With r2SCAN, we obtain for orthorhombic Al2B4N3P3 [No. 21] an energy of formation of -0.46 eV/atom.

Calculations on tetragonal PdCuAsSe [No. 129] with HSE06 yield an energy of formation of -0.12 eV/atom.

Calculations on Pt3AuInSn [P3m1] with PBEsol yield an energy of formation of -0.30 eV/atom.

Calculations on rhombohedral ZrHgS2 [No. 166] with PBEsol yield an energy of formation of -1.15 eV/atom.

With HSE06+D3(BJ), we obtain for monoclinic MgVI3Br [No. 12] an energy of formation of -1.52 eV/atom.

With PBEsol, we obtain for ZrTa3Nb4 [P4/mmm] an energy of formation of 0.04 eV/atom.

Calculations on NbWSi2C4 [P3m1] with RPA@r²SCAN yield an energy of formation of 0.13 eV/atom.

Calculations on orthorhombic SnHfSi2O8 [No. 65] with r2SCAN yield an energy of formation of -2.74 eV/atom.